First-principles data

orthorhombic IrNiGaBi in No. 31; DFT (PBEsol); V/N 17.6 A^3/atom